Computed values

Within binary-encounter-Bethe (BEB) theory on G0W0 levels//ωB97X-D3(BJ), gaseous W(C6H6)(CO)3 (name: (benzene)tricarbonyltungsten) (remark: not checked against measurements) is found to have a total electron ionization cross section at 8 eV of 0.500 Å², a total electron ionization cross section at 10 eV of 1.95 Å², a total electron ionization cross section at 12 eV of 3.37 Å², a total electron ionization cross section at 15 eV of 5.99 Å², a total electron ionization cross section at 20 eV of 12.0 Å² and a total electron ionization cross section at 30 eV of 20.8 Å².

Within r2SCAN meta-GGA, (111) cleavage through a layer of interstitial Fe in Si in Fd-3m (1.95 Fe per nm² or 1 per 4 primitive cells of the plane, neutral cell, cut between atomic planes 2.36 Å apart, with Fe in the crystal before cleaving) is found to have a QTAIM atomic charge q(Fe) of 0.18 e, a closest Fe-Si contact of 2.378 Å, an atomic magnetic moment of iron of 1.92 Bohr magnetons and an elongation along the sheet normal of 0.00 Å.

self-trapped holes (a peroxide at charge +2) in amorphous Ga-Zn oxide (Ga:Zn = 1:5) (on atoms within a few Å of an O site at the top of the valence band, originally bonded to Ga at 1.89 Å, Zn at 2.02 Å, Zn at 2.08 Å, Zn at 2.16 Å) was studied in HSE06 hybrid DFT (remark: a learned potential made the glass; not checked against measurements, and a related check on crystals missed; one site in one model), where its trap depth Ec − Et (+2/0) equals 1.51 eV and its trap level Et − Ev (+2/0) equals 1.05 eV.

Within r2SCAN with semicore states, an O atom (bonded to 2 Ga and 1 Zn at 1.82 to 2.06 Å) in amorphous Ga-Zn mixed oxide with a molar Ga-to-Zn ratio of 1:1 (defect-free, quenched sample 4) (remark: such values missed their lab check; a learned potential made the glass) is found to have a ¹⁷O NMR quadrupolar coupling parameter C_Q of 6.01 MHz.

Ag on the Ti site (AgTi) in tetragonal SrTiO3 (charge -1, spin 1, about C1 symmetry, nucleus: Sr with 12 O at 2.60 to 2.98 Å, 3.37 Å from the atom with the most spin, mean of 4 alike) was studied in HSE06 hybrid DFT (remark: some of the distortion may be the host's own; the isotropic part lacks core polarization), where its ⁸⁷Sr A-tensor principal component with the smallest absolute value equals 0.54 MHz, its intermediate-magnitude principal value of the ⁸⁷Sr hyperfine tensor equals 0.60 MHz and its strontium-87 hyperfine tensor eigenvalue with the largest absolute value equals 0.61 MHz.

Within ωB97M-V/C-PCM//B3LYP-D4, aqueous-phase HF attack cleaving the Sn–N linkage of the Sn(OH)3-NHSn(OH)3 cluster representing an oxidized tin nitride surface (3 further explicit waters, etchant at 1 mol/L, a path on which the metal first binds the new group) (remark: this method missed its lab check; the change with temperature is unreliable; the metal has fewer neighbors than in many solids, so may react far more easily than its film; the metal may hold too few waters; ωB97M-V's barriers on metals are below measured ones; forms with a further bridge, which can be much lower, were left out) is found to have a decadic logarithm of the Eyring–Polanyi rate per bond in s⁻¹ at 80 °C with etchant at 1 mol dm⁻³ of 2.5.

Within LAK on r2SCAN geometries, In2O3 (Ia-3) doped on In sites at an atomic ratio P/(P + In) = 6.25% (1.9×10²¹ cm⁻³) (periodic array of neutral dopants, site beside 6 O, at the undoped r2SCAN lattice, site symmetry 2, no spin-orbit coupling) (remark: not checked against measurements; the host is distorted throughout the cell) is found to have a Fermi level relative to the conduction band minimum of the undoped host at the same electron concentration with a jellium background of 2.288 eV.

Within rev-vdW-DF2, the reaction cyclo[CCCH2CHCHCHCHCH]* → cyclo[CCCH2CCHCHCHCH]* + H* on Al/Cu-terminated θ-CuAl2(101) (remark: not checked against measurements) is found to have a reaction energy with each species adsorbed separately of 0.86 eV.

Within collision-limit rate theory on ωB97M-V//ωB97X-D3(BJ), the bimolecular gas-phase exchange HfHI3 + BH3 → HfH2I2 + BH2I (remark: not checked against measurements; no saddle was found, and the real rate may be far lower; the pair may be trapped as a complex) is found to have an upper bound on log10(k∞/cm³ molecule⁻¹ s⁻¹) at 100 °C of -25.1, an upper bound on log10(k∞/cm³ molecule⁻¹ s⁻¹) at 200 °C of -21.4, an upper bound on log10(k∞/cm³ molecule⁻¹ s⁻¹) at 300 °C of -18.9 and an upper bound on log10(k∞/cm³ molecule⁻¹ s⁻¹) at 400 °C of -17.2.

Within r2SCAN meta-GGA, interstitial B at the coincidence interface of tetragonal MoSi2(110) with O-terminated α-quartz SiO2(0001) (one solute atom per 1.59 nm², matched at 9:7 surface cells, rotated by 19°, SiO2 strained by 4.4% and 4%) (remark: not checked against measurements; an idealized interface, with no sites tried inside the SiO2; the partner has distorted) is found to have a segregation energy for the energetically preferred site, interstitial solute in bulk MoSi2 as reference (negative = stable segregation) of -2.20 eV.

Within r2SCAN with a full core hole, the mean spectrum of 8 random O atoms in amorphous In-Zn oxide (In:Zn = 5:1) (defect-free, quenched sample 3, 1 eV broadening, energy scale calibrated to ZnO's measured peak) (remark: such values missed their lab check; a learned potential made the glass) is found to have an O K-edge XANES onset energy at σ = 0.25 Mb of 531.40 eV, a centroid energy of the O K-edge absorption spectrum between 528 and 548 eV of 538.22 eV, an oxygen K-edge absorption peak energy (1st of 2 peaks) of 533.3 eV and an energy position of oxygen K-edge XANES peak 2 of 2 of 537.5 eV.

the aqueous cleavage of the Si-As bond of SiH2(OH)-AsH2 (a cluster model of arsenic-doped silicon) by OH⁻ with N(CH3)4⁺ (3 further explicit waters, etchant at 1 mol/L, its parts already together, associative path) was studied in LC-ωPBE-D3(BJ)/SMD//B3LYP-D4 (remark: this method missed its lab check; in ωB97M-V/SMD it lies below a neighboring minimum, so is no barrier from that side), where its G_rel(TS2) at 25 °C (Si–As bond rupture, isolated reactants = 0) equals -5.2 kJ/mol.

Within PBEsol on r2SCAN geometries, Nb on the Sc site (NbSc) in Al1 Sc1 in Pm-3m (rich limits set by the pure elements or spontaneous vacancies, ignoring other compounds) (remark: not checked against measurements) is found to have a Nb impurity formation energy in the Sc-rich limit, referenced to bulk Nb of 1.11 eV and a Nb impurity formation energy in the Al-rich limit, referenced to bulk Nb of 0.18 eV.

diffusion of the interstitial C along the Σ3 (112)[1-10] symmetric tilt grain boundary in CsCl-type RhAl was studied in r2SCAN meta-GGA (remark: not checked against measurements), where its E_seg relative to the same defect in bulk RhAl (negative = bound) equals -2.05 eV.

Within r2SCAN+rVV10, the ligand transfer O* + TiF4 → O-TiF3* + F*, which hands F to a top Al atom (originally bonded to 3 O) on bare alpha-Al2O3(0001) (1.37 nm² cell) is found to have a ZPE(TS) − ZPE(adsorbed state) of -0.02 eV, a zero-point energy correction to the transition-state energy, relative to the separated reactants of 0.04 eV, a zero-point vibrational energy correction to the adsorption energy before reaction of 0.06 eV and a change in zero-point energy from the separated reactants to the product of 0.04 eV.

the splitting in aqueous solution, by the F⁻ anion with the NH4⁺ cation, of the Si–N bond in the Si(NH2)2(OH)-NH2 cluster used to model silicon nitride (3 further explicit waters, etchant at 1 mol/L, its parts already together, associative path) was studied in r2SCAN-D4/SMD//B3LYP-D4 (remark: this method missed its lab check; the change with temperature is unreliable; ωB97M-V's Si-N barriers are far below those from measured etch rates), where its decadic logarithm of the Eyring–Polanyi rate per bond in s⁻¹ at 80 °C with the pre-formed etchant complex at 1 mol dm⁻³ equals 7.3.

Cd diffusion by exchange with a vacancy in Pd2 Si1 in P-62m (on Pd's site, paired with a vacancy of Pd) was studied in PBEsol on r2SCAN geometries (remark: not checked against measurements; activation energies built on it missed their lab check), where its in-plane migration barrier, (001) plane equals 1.40 eV, its upper bound on the migration barrier for three-dimensional diffusion equals 1.60 eV and its energy of the highest solute–vacancy exchange transition state above the lowest-energy solute–vacancy pair equals 0.33 eV.

Within r2SCAN+rVV10, vacancy-compensated Sr-doped Pca2₁ Hf0.5Zr0.5O2, Sr on 3.12% of cation sites and vacancies on 1.56% of O sites (clamped to the polar phase's (111) plane at -2% biaxial strain, in its own lowest orientation, one quasi-random Zr16Hf15SrO63 cell) is found to have a mean Bader net atomic charge on strontium of 1.59 e, a mean Bader net atomic charge on hafnium of 2.72 e, a mean Bader net atomic charge on zirconium of 2.68 e and a mean Bader net atomic charge on oxygen of -1.35 e.

A Ga atom (bonded to 5 O at 1.82 to 2.05 Å) in non-crystalline In–Ga–Zn oxide with [In]:[Ga]:[Zn] = 3:2:1 (defect-free, quenched sample 7) was studied in LAK on r2SCAN geometries (remark: such values missed their lab check; a learned potential made the glass), where its C_Q(⁷¹Ga) equals 10.9 MHz.

the sixth intermediate in the aqueous cleavage of the Si-N bond of Si(NHSiH3)(NH2)2-NH2 (a cluster model of silicon nitride) by two HF (3 further explicit waters, etchant at 1 mol/L, its parts already together, associative path; at this point: adduct) was studied in B3LYP-D4/C-PCM, where its Si–N distance to the leaving group equals 1.963 Å.

the transition state of the gas-phase oxidative addition RhCl(CO) + H2S → RhH(SH)Cl(CO) (singlet path) was studied in ωB97X-D3(BJ), where its r_S–H (breaking bond) equals 1.75 Å, its Mayer bond order for the S-H bond being cleaved equals 0.37, its length of the forming Rh–S bond equals 2.30 Å, its MBO of the forming Rh–S bond equals 0.84, its length of the forming Rh–H bond equals 1.58 Å and its MBO of the forming Rh–H bond equals 0.61.

Within LC-ωPBE-D3(BJ)/SMD//B3LYP-D4, the aqueous reaction CH3C(O)OOH + Si(OH)3(SiH(SiH3)2) → CH3COOH + Si(OH)3(OSiH(SiH3)2) (undissociated molecules at 1 mol/L in pure water, no explicit solvent) (remark: checked against only a few measurements) is found to have a free-energy change ΔG from reactants to products at 25 °C of -513.7 kJ/mol.

Within LAK on r2SCAN geometries, a Ga atom (bonded to 5 O at 1.89 to 2.10 Å) in amorphous Ga-Zn mixed oxide with a molar Ga-to-Zn ratio of 5:1 (defect-free, quenched sample 7) (remark: such values missed their lab check; a learned potential made the glass) is found to have a C_Q(⁷¹Ga) of -20.6 MHz.

Ru on Al's site in Al2SbAs in P-4m2 (an ordered alloy) was studied in HSE06 hybrid DFT, where its ZPL of the conduction-band-to-defect transition (initial charge state +1) equals 0.97 eV, its Franck–Condon shift for electron capture at charge +1 equals 0.19 eV, its mean phonon energy ħω for electron capture at q = +1 equals 27 meV, its lower limit of the Huang-Rhys parameter for electron capture at q = +1 equals 7.1, its classical barrier for nonradiative electron capture in the +1 charge state equals 0.81 eV and its peak photon energy emitted if electron capture by the +1 charge state is radiative equals 0.78 eV.

A surface Mg atom (bonded to 4 O, and to F of the adsorbate; 0.1 Å below the adsorbate-free surface's top heavy atom; one of 2 alike) beside the adsorbed product of the step WF6 → WF5* + F* on clean MgO(100) (coverage 0.71 per nm²) was studied in PBEsol ΔSCF on r2SCAN+rVV10 geometries (remark: its lab check passed, but had no case like this; its calibration, in a metal, may not carry over; the product may have lower forms), where its Mg 2p3/2 binding energy (referenced to the vacuum level of the adsorbate-free surface, calibrated to one measured line) equals 54.19 eV.

Within rev-vdW-DF2, gaseous Hf(C5H15N2Si)3Cl (C5H15N2Si has SMILES CN(C)[N-][Si](C)(C)C) (from the crystal with space group P21/c, 4 formula units per primitive cell, hypothetical packing copied from the Zr analogue) is found to have a total dipole moment of 6.93 D, a mean Hf–Cl bond distance of 2.439 Å and a mean Hf–N bond distance of 2.194 Å.

A Si atom (bonded to 3 Si at 2.35 to 2.42 Å; 0.0 Å from the defect's centre; 0.4 Å into the Si from the Si/SiO2 interface at the channel's lower face) at a Si dangling bond (backed by three Si) (charge -1; 0.4 Å into the Si from the Si/SiO2 interface at the channel's lower face) in a stack of ZrO2/SiO2 on Si(001) was studied in r2SCAN ΔSCF on HSE06 geometries (remark: atoms' shifts narrowly missed their lab check; one small model of the interface; the frozen core made Si's shifts 12% too large in test molecules), where its Si 2p binding energy shift with respect to the average in the interior of defect-free silicon equals -1.38 eV.

Within optB88-vdW//rev-vdW-DF2, the reaction HCOOH* → HCO* + OH* on Ir(111) precovered with 2.5 Me-amd per nm² (1.61 nm² cell, Me-amd: N,N'-dimethylacetamidinate) (remark: the same calculation in rev-vdW-DF2 missed its lab check on clean surfaces' barriers; any barrier to entering the layer is left out) is found to have an energy of the activated complex relative to the reactant in the gas phase of -0.49 eV.

the gas-phase dissociative electron attachment e⁻ + BF3(py) → BF2(py) + F⁻ (py: pyridine) was studied in CCSD(T)//ωB97X-D3(BJ) (remark: not checked against measurements), where its thermodynamic threshold (T = 0 K) equals 2.49 eV.

Zr on Hf's site next to interstitial H in HfO2 in Pca21 (charge +1, C1 symmetry, local vibrational mode: the highest of 3, mainly a stretch of O-H) was studied in RPBE at r2SCAN's lattice, where its harmonic wavenumber equals 3474 cm⁻¹.

tetragonal (P42/nmc) Hf0.5Zr0.5O2 with Mg on 6.25% of the cation sites and compensating vacancies on 3.12% of the O sites (clamped to the polar phase's (111) plane at 0% biaxial strain, in its own lowest orientation, one quasi-random Hf15Zr15Mg2O62 cell) was studied in HSE06 on r2SCAN+rVV10 geometries (remark: not checked against measurements; the tetragonal cell is distorted, and is tetragonal only on average), where its highest occupied level relative to that of the polar Pca2_1 film, aligned at the anions equals -0.12 eV and its lowest unoccupied level relative to that of the polar Pca21 film, aligned at the anions equals 0.28 eV.

Cleavage on the (110) plane of V in Im-3m (cut between atomic planes 2.11 Å apart) was studied in r2SCAN meta-GGA (remark: r2SCAN probably overstates the clean faces' magnetism), where its unrelaxed separation energy at an opening displacement of 1.4 Å equals 3.286 J/m², its unrelaxed separation energy at an opening displacement of 1.9 Å equals 4.173 J/m², its unrelaxed separation energy at an opening displacement of 2.6 Å equals 4.848 J/m², its unrelaxed separation energy at an opening displacement of 3.6 Å equals 5.221 J/m² and its rigid separation energy in the large-separation limit equals 5.354 J/m².